a-SiO2 (4.1 OH/nm²) after the reaction O-H* + Mo(NMe2)4 → O-Mo(NMe2)3* + HNMe2, reaction Mo(NMe2)3* + H2 → MoH(NMe2)2* + HNMe2, surface cell area 1.45 nm²
functional: optB88-vdW//r2SCAN+rVV10
remark: not checked against measurements; one patch of a glass that a learned potential made; the slab has a lower form
ΔE, separated reactants → adsorbed products: 0.27 eV

amorphous GaZnO_x (Ga/Zn = 5/1), O atom (neighbours Ga at 1.80 Å (which has 4 O), Ga at 1.83 Å (3 O); 2.72 Å from the defect) at an O vacancy holding one H (charge 0; as H on metal; the missing O was bonded to 3 Ga; nearest metals Ga at 1.7 Å, Ga at 1.9 Å, Ga at 2.1 Å, Ga at 3.4 Å and Ga at 3.5 Å)
functional: r²SCAN
remark: a learned potential made the glass; it may ionize in a larger cell; this form is never the stable one in HSE06
l = 0 component of the spin population in the atom's PAW augmentation sphere: 0.014 electrons
n_p↑ − n_p↓ within the atomic PAW sphere: 0.074 electrons

vacancy-compensated Sc-doped Pca2₁ HfO2, Sc on 6.25% of cation sites and vacancies on 1.56% of O sites, stress-free boundary conditions, one quasirandom Hf30Sc2O63 simulation cell, whole-cell polarization switching that swaps polar and spacer layers
functional: r²SCAN
remark: not checked against measurements; another path to the same state is lower
ferroelectric switching barrier: 73.6 meV per formula unit

InGaZnO4 in P2/m, interstitial H next to interstitial O, Ga and Zn ordered in rows, charge +1, C1 symmetry
functional: r²SCAN
hydrogen–oxygen bond distance in the defect center: 0.990 Å
H···O distance from the defect H atom to the nearest acceptor it points toward: 1.744 Å
O–O bond length at the defect: 1.449 Å
total magnetic moment (spin contribution): 0 μ_B

NbI⁻ formation by gas-phase elimination of atomic I from NbI2⁻
functional: ωB97M-V//ωB97X-D3(BJ)
remark: not checked against measurements; a ground state's spin is unsure
ΔE of dissociation at 0 K: 4.15 eV

aqueous half-reaction [RuF3(OH)2(H2O)]⁻ + H⁺ + e⁻ ⇌ [RuF3(OH)(H2O)2]⁻
functional: ωB97M-V/SMD//B3LYP-D4 with no outer waters
remark: this method missed its lab check; the method's mean absolute error on like measurements is 0.49 V
standard electrode potential relative to the standard hydrogen electrode (SHE): 0.68 V

β-silicon nitride, titanium-hydrogen pair (Ti_Si–H_i), charge -2, spin 1/2, about Cs symmetry, nucleus: Si with 4 N at 1.69 to 1.76 Å, 3.28 Å from the atom with the most spin, mean of 2 alike
functional: r2SCAN on HSE06 geometries
remark: the isotropic part lacks core polarization
²⁹Si isotropic hf coupling (A_xx + A_yy + A_zz)/3: -35.2 MHz
b(²⁹Si) (A∥ = a + 2b): -1.18 MHz

an isolated pair of neutral P and Se atoms, lowest electronic state found, head-on collision, by centre-of-mass energy
functional: scalar-relativistic CCSD(T)
remark: not checked against measurements
distance of closest approach r_0 at E = 1 eV: 1.624 Å
distance of closest approach r_0 at E = 3 eV: 1.566 Å
distance of closest approach r_0 at E = 10 eV: 1.437 Å
distance of closest approach r_0 at E = 30 eV: 1.248 Å
distance of closest approach r_0 at E = 100 eV: 0.975 Å
distance of closest approach r_0 at E = 300 eV: 0.723 Å

HfO2 (amorphous), reaction Hf-O + HCl → Hf-Cl + H-O of one molecule with one Hf-O bond, attack at the Hf of one HfO6 unit, on a typical 2.12 Å bond whose leaving O is shared by 4 Hf at 89°, 102° and 137° to it
functional: r2SCAN+rVV10
remark: a learned potential made the glass; the molecule falls apart with no barrier
calculated Γ-point electronic gap of the cell in the reaction's final state: 4.09 eV

SiO2 on relaxed Si0.5Ge0.5(001), Si atom (bonded to 2 Si at 2.38 to 2.41 Å and 2 Ge at 2.41 Å; 1.9 Å into the Si0.5Ge0.5 from the interface) in a stack
functional: r2SCAN ΔSCF on HSE06 geometries
remark: atoms' shifts narrowly missed their lab check; one small model of the interface; the alloy is an ordered stand-in; the frozen core made Si's shifts 12% too large in test molecules
Si 2p binding energy shift relative to the average inside the Si0.5Ge0.5 layer: 0.13 eV

NiSi2 in Fm-3m, (111) surface, outer planes as cut: Ni/Si/Si/Ni at depths of 0.0/0.8/2.4/3.1 Å
functional: rev-vdW-DF2
remark: not checked against measurements; in this method the crystal is unstable against its neighbouring phases
surface energy γ (at mid-range chemical potentials): 2.0 J/m²
surface energy γ (Si-poor limit): 2.0 J/m²
surface energy γ (Si-rich limit): 2.0 J/m²

Mn substituting for Si at the (110) twin boundary in MnP-type NiSi, 1.47 solute atoms per nm²
functional: r2SCAN + Landauer transport
remark: this method missed its lab check on pure metals' clean boundaries; what a magnetic solute adds depends strongly on the functional; may not be converged
additional specific resistance due to the solute: 0.14 fΩ m²
Sharvin-corrected specific resistance: 1.32 fΩ m²
mean electron reflection probability: 44.3 %
G/A (Landauer): 0.3370 ×10¹⁵ S/m²

amorphous indium gallium zinc oxide with an atomic ratio of In:Ga:Zn = 5:1:6, O vacancy (charge +1; the missing O was bonded to 2 In and 2 Zn; nearest metals In at 2.0 Å, Zn at 2.0 Å, In at 2.5 Å, Zn at 2.7 Å and Zn at 3.1 Å)
functional: HSE06 on r2SCAN geometries
remark: not checked against measurements; a learned potential made the glass; it may ionize in a larger cell; this form is never the stable one in HSE06
root-mean-square width of the entire electron spin resonance spectrum arising from indium, gallium and hydrogen hyperfine interactions: 345.8 mT
rms EPR linewidth ΔB_rms (whole pattern, In, Ga and H hyperfine structure, top-contributing nucleus left out): 67.2 mT
participation ratio (PR) of the spin density as a fraction of a roughly 160-atom cell: 0.067

TiO2:Al (rutile, 2 Al_Ti + 1 V_O in 8 f.u.), most stable candidate in the search, (101) layer of P1 symmetry locked in plane to the RuO2 lattice, rutile prototype axes
functional: r2SCAN+rVV10
remark: this method missed its lab check; r2SCAN+rVV10 missed a lab check of how strain shifts anatase's soft mode; undoped rutile TiO2 comes out much too soft
frequency of the a-polarised soft phonon: 276 cm-1
frequency of the b-polarised soft phonon: 276 cm-1
frequency of the soft mode polarized along c: 129 cm-1
soft-mode dielectric strength normalised to the sum over all polar phonons (E ∥ a): 0.16
relative weight of the soft mode in the phonon part of the permittivity (E ∥ b): 0.15
fraction of the c-axis ionic permittivity due to the soft mode: 0.18

Ni2Al3 in No. 164, Ni randomly substituted for Al, concentration 10% on the aluminum sublattice, 6.0 per 100 sites overall
functional: GGA-PBEsol
ρ_calc: 5.20 g/cm^3
(V − V_perfect)/V_perfect at equal number of lattice sites (uncertainty ≥ 0.5 pp): -1.3 %

amorphous InGaO_x (In/Ga = 1/1), O atom (bonded to 2 In and 1 Ga; 3.12 Å from the defect) at interstitial H (charge -1; as H on metal; nearest metals Ga at 1.6 Å, Ga at 2.5 Å, Ga at 2.5 Å, In at 2.9 Å and Ga at 3.2 Å)
functional: HSE06 on r2SCAN geometries
remark: such values missed their lab check; a learned potential made the glass; usually not the lowest form at this charge
oxygen-17 quadrupolar coupling C_Q: 5.91 MHz

gas-phase dissociation GeH3(NHMe) → GeH3 + NHMe
functional: r2SCAN-D4//ωB97X-D3(BJ)
remark: not checked against measurements
bond dissociation energy (BDE) at 0 K: 2.99 eV

hydroxylated wurtzite ZnO(0001), with 5.6 bridging OH per nm², etch step *Zn + *OH + HF(g) → *Zn-F + H2O(g) (HF turning OH into H2O), 1.08 nm² supercell
functional: rev-vdW-DF2//r2SCAN+rVV10
remark: not checked against measurements; a higher saddle may lie on the way; the polar slab has an unscreened field; the product is barely a minimum; the saddle covers only a later part of the step; the saddle covers only part of the step
barrier for the reverse step, starting from the adsorbed products: 0.01 eV

Al2O3 on In0.5Ga0.5As(001) with As termination, In atom (bonded to 4 As at 2.58 to 2.84 Å; 2.3 Å into the In0.5Ga0.5As from the interface) in a stack
functional: HSE
remark: one small model of the interface; the alloy is an ordered stand-in
IAO partial charge on In in the ground state: 0.27 e

monoclinic HfO2, space group P21/c, doped with calcium (6.25% of cation sites) and containing 3.12% compensating oxygen vacancies, zero external stress, random alloy modelled by one Hf30Ca2O62 SQS
functional: r2SCAN+rVV10
remark: not checked against measurements
mean electronic dielectric constant: 4.45

reaction MoH(Cp)* → Mo(Cp)* + H* on Mo(321)
functional: optB88-vdW//rev-vdW-DF2
remark: the same calculation in rev-vdW-DF2 missed its lab check
E_a from the adsorbed reactant: 0.18 eV

tetragonal (P42/nmc) HfO2 with Sr on 6.25% of the cation sites and compensating vacancies on 3.12% of the O sites, stress-free, one quasi-random Hf30Sr2O62 cell
functional: GGA-PBEsol
remark: the same calculation in r2SCAN+rVV10 missed its lab check; the tetragonal cell is distorted, and is tetragonal only on average
relative energy with respect to the ferroelectric Pca2_1 phase: -15.4 meV per formula unit

gaseous (CF3)2C=CH2, name: hexafluoroisobutene
functional: binary-encounter-Bethe (BEB) theory on Hartree-Fock orbitals with an ωB97M-V threshold
total electron ionization (EI) cross-section maximum: 11.6 Å²

the gas-phase reaction Sn(OiPr)4 → SnH(OiPr)3 + Me2CO
functional: r2SCAN-D4//PBE0-D3(BJ)
remark: not checked against measurements
enthalpy change of the reaction at 298 K: 84.0 kJ mol⁻¹